| Compound | Case | Method | Remark | Result |
|---|---|---|---|---|
| GeH2(GeH3)-H oxidation at the Ge-H bond (Ge cluster model, oxidant: H2O2, solvent: water) | 3 additional explicit water molecules, 1 M etchant, single-step oxidation | LC-ωPBE-D3(BJ)/SMD//B3LYP-D4 | this method missed its lab check | Gibbs energy of the reactant complex relative to the separated reactants (25 °C) 27.9 kJ/mol; Gibbs energy of the transition state relative to the separated reactants (Ge-O forms, H-O forms, Ge-H breaks, O-O breaks and 4 H transfers, 25 °C) 191.4 kJ/mol; Gibbs energy of the product complex relative to the separated reactants (25 °C) -337.2 kJ/mol |
| aqueous cleavage of the Si-O bond of Si(C2H5)(OH)2-OSiH3 (a cluster model of a low-k film or a silane's monolayer) by HF with H3O⁺ | associative mechanism, 3 additional explicit waters, preformed etchant complex at 1 mol/L | LC-ωPBE-D3(BJ)/SMD//B3LYP-D4 | this method missed its lab check | Gibbs energy of the reactant complex relative to the separated reactants (25 °C) 15.1 kJ/mol; Gibbs energy of the first transition state relative to the separated reactants (Si-F forms and 3 H transfers, 25 °C) 67.8 kJ/mol; Gibbs energy of the first intermediate relative to the separated reactants (adduct, 25 °C) 34.0 kJ/mol; Gibbs energy of the second transition state relative to the separated reactants (H transfer, 25 °C) 54.8 kJ/mol; Gibbs energy of the second intermediate relative to the separated reactants (adduct, 25 °C) 46.7 kJ/mol; Gibbs energy of the third transition state relative to the separated reactants (Si-O breaks and H transfer, 25 °C) 54.1 kJ/mol |
| H3PO4-assisted hydrolysis of the Si–O bond in the SiO2 cluster model Si(OH)F2-OSiH3 in aqueous solution | 3 additional explicit H₂O, etchant at 1 mol L⁻¹, associative reaction path | r²SCAN-D4/SMD//B3LYP-D4 | this method missed its lab check | Gibbs energy of the reactant complex relative to the separated reactants (25 °C) 7.9 kJ/mol; Gibbs energy of the first transition state relative to the separated reactants (Si-O forms, 25 °C) 36.5 kJ/mol; Gibbs energy of the first intermediate relative to the separated reactants (adduct, 25 °C) 30.2 kJ/mol; Gibbs energy of the second transition state relative to the separated reactants (H transfer, 25 °C) 28.0 kJ/mol; Gibbs energy of the second intermediate relative to the separated reactants (adduct, 25 °C) 28.9 kJ/mol; Gibbs energy of the third intermediate relative to the separated reactants (adduct, 25 °C) 33.5 kJ/mol |
| aqueous cleavage of the Si-O bond of Si(CH2Cl)(OH)2-OSiH3 (a cluster model of a low-k film or a silane's monolayer) by H3PO4 | 3 additional explicit H₂O, etchant at 1 mol L⁻¹, associative reaction path | ωB97M-V/C-PCM//B3LYP-D4 | this method missed its lab check | Gibbs energy of the reactant complex relative to the separated reactants (25 °C) 16.0 kJ/mol; Gibbs energy of the first transition state relative to the separated reactants (Si-O forms, 25 °C) 49.8 kJ/mol; Gibbs energy of the intermediate relative to the separated reactants (adduct, 25 °C) 44.9 kJ/mol; Gibbs energy of the second transition state relative to the separated reactants (Si-O breaks and H transfer, 25 °C) 82.4 kJ/mol; Gibbs energy of the product complex relative to the separated reactants (25 °C) 22.1 kJ/mol |
| the aqueous cleavage of the Si-O bond of Si(OH)3-OGe(OH)3 (a cluster model of SiGe's oxide) by water (helped by H3PO4) | 3 further explicit waters, etchant at 1 mol/L, associative path | ωB97M-V/C-PCM//B3LYP-D4 | this method missed its lab check | Gibbs energy of the reactant complex relative to the separated reactants (25 °C) 29.7 kJ/mol; Gibbs energy of the first intermediate relative to the separated reactants (adduct, 25 °C) 54.8 kJ/mol; Gibbs energy of the second transition state relative to the separated reactants (2 H transfers, 25 °C) 79.7 kJ/mol; Gibbs energy of the second intermediate relative to the separated reactants (adduct, 25 °C) 71.9 kJ/mol; Gibbs energy of the third transition state relative to the separated reactants (H transfer, 25 °C) 71.9 kJ/mol; Gibbs energy of the third intermediate relative to the separated reactants (adduct, 25 °C) 70.8 kJ/mol |
| Si–N bond rupture upon HF attack on the silicon nitride model compound Si(NH2)2(OH)-NHSiH3 in aqueous media | 3 additional explicit H₂O, etchant at 1 mol L⁻¹, associative reaction path | ωB97M-V/C-PCM//B3LYP-D4 | this method missed its lab check | Gibbs energy of the reactant complex relative to the separated reactants (25 °C) -1.2 kJ/mol; Gibbs energy of the first transition state relative to the separated reactants (Si-O forms, 25 °C) 20.0 kJ/mol; Gibbs energy of the first intermediate relative to the separated reactants (adduct, 25 °C) 1.5 kJ/mol; Gibbs energy of the second intermediate relative to the separated reactants (adduct, 25 °C) -6.4 kJ/mol; Gibbs energy of the third transition state relative to the separated reactants (3 H transfers, 25 °C) 22.6 kJ/mol; Gibbs energy of the third intermediate relative to the separated reactants (adduct, 25 °C) -38.1 kJ/mol |
| aqueous cleavage of the Si-O bond of Si(OH)3-OH by two HF | associative mechanism, 3 additional explicit waters, preformed etchant complex at 1 mol/L | LC-ωPBE-D3(BJ)/SMD//B3LYP-D4 | this method missed its lab check | Gibbs energy of the reactant complex relative to the separated reactants (25 °C) 27.2 kJ/mol; Gibbs energy of the first transition state relative to the separated reactants (Si-F forms and H transfer, 25 °C) 60.2 kJ/mol; Gibbs energy of the first intermediate relative to the separated reactants (adduct, 25 °C) 34.8 kJ/mol; Gibbs energy of the second transition state relative to the separated reactants (3 H transfers, 25 °C) 38.0 kJ/mol; Gibbs energy of the second intermediate relative to the separated reactants (adduct, 25 °C) 25.7 kJ/mol; Gibbs energy of the third transition state relative to the separated reactants (Si-O breaks, 25 °C) 35.1 kJ/mol |
| Ge-Si bond-breaking step in wet etching of SiGe (modeled by the GeH(OH)2-SiH3 cluster) by liquid water | 3 additional explicit water molecules, pure water, direct pathway without an adduct | ωB97M-V/SMD//B3LYP-D4 | this method missed its lab check | Gibbs energy of the reactant complex relative to the separated reactants (25 °C) 12.9 kJ/mol; Gibbs energy of the first transition state relative to the separated reactants (Ge-O forms, Ge-Si breaks and H transfer, 25 °C) 165.2 kJ/mol; Gibbs energy of the intermediate relative to the separated reactants (with the bond broken and a new group on the center, 25 °C) 156.3 kJ/mol; Gibbs energy of the product complex relative to the separated reactants (25 °C) -14.1 kJ/mol |
| Zn–O bond scission in Zn(OH)(H2O)2–OZn(OH)(H2O)2 by the HF2⁻ ion in water (cluster model of In-, Ga-, Zn- or Sn-based oxides like IGZO or ITO) | 3 additional explicit H₂O, etchant at 1 mol L⁻¹, path starting with binding of the new group at the metal center | ωB97M-V/C-PCM//B3LYP-D4 | this method missed its lab check; includes the metal's uptake of water; the metal may hold too few waters; forms with a further bridge, which can be much lower, were left out | Gibbs energy of the reactant complex relative to the separated reactants (25 °C) -34.0 kJ/mol; Gibbs energy of the first transition state relative to the separated reactants (Zn-F forms, 25 °C) -23.3 kJ/mol; Gibbs energy of the intermediate relative to the separated reactants (with the bond whole and a new group other than water on the metal, 25 °C) -42.0 kJ/mol; Gibbs energy of the second transition state relative to the separated reactants (Zn-O forms and Zn-O breaks, 25 °C) -5.2 kJ/mol; Gibbs energy of the product complex relative to the separated reactants (25 °C) -30.7 kJ/mol |
| Si–O bond scission by OH⁻(aq) in the As-doped oxide cluster model Si(OH)3-OAs(OH)2 | 3 additional explicit H₂O, etchant at 1 mol L⁻¹, associative reaction path | PBE0-D3(BJ)/SMD//B3LYP-D4 | this method missed its lab check | Gibbs energy of the reactant complex relative to the separated reactants (25 °C) -22.6 kJ/mol; Gibbs energy of the first transition state relative to the separated reactants (Si-O forms and H transfer, 25 °C) 22.8 kJ/mol; Gibbs energy of the intermediate relative to the separated reactants (adduct, 25 °C) 10.4 kJ/mol; Gibbs energy of the second transition state relative to the separated reactants (Si-O breaks, 25 °C) 22.5 kJ/mol; Gibbs energy of the product complex relative to the separated reactants (25 °C) -17.1 kJ/mol |
| the aqueous cleavage of the Si-N bond of Si(OH)3-NHSiH3 (a cluster model of silicon nitride) by F⁻ | 3 further explicit waters, etchant at 1 mol/L, associative path | LC-ωPBE-D3(BJ)/SMD//B3LYP-D4 | this method missed its lab check | Gibbs energy of the reactant complex relative to the separated reactants (25 °C) 17.3 kJ/mol; Gibbs energy of the first transition state relative to the separated reactants (Si-F forms, 25 °C) 48.6 kJ/mol; Gibbs energy of the first intermediate relative to the separated reactants (adduct, 25 °C) 37.1 kJ/mol; Gibbs energy of the second transition state relative to the separated reactants (H transfer, 25 °C) 68.7 kJ/mol; Gibbs energy of the second intermediate relative to the separated reactants (adduct, 25 °C) 65.7 kJ/mol; Gibbs energy of the third intermediate relative to the separated reactants (adduct, 25 °C) 44.9 kJ/mol |
| Si-O bond breaking by H3PO4(aq) in SiO2 modeled as a SiF3-OSi(OH)2F cluster | 3 additional explicit H₂O, etchant at 1 mol L⁻¹, associative reaction path | LC-ωPBE-D3(BJ)/SMD//B3LYP-D4 | this method missed its lab check | Gibbs energy of the reactant complex relative to the separated reactants (25 °C) 16.3 kJ/mol; Gibbs energy of the first transition state relative to the separated reactants (Si-O forms, 25 °C) 21.9 kJ/mol; Gibbs energy of the first intermediate relative to the separated reactants (adduct, 25 °C) -4.4 kJ/mol; Gibbs energy of the second transition state relative to the separated reactants (Si-O forms, 25 °C) 28.5 kJ/mol; Gibbs energy of the second intermediate relative to the separated reactants (adduct, 25 °C) 9.9 kJ/mol; Gibbs energy of the third intermediate relative to the separated reactants (adduct, 25 °C) 27.8 kJ/mol |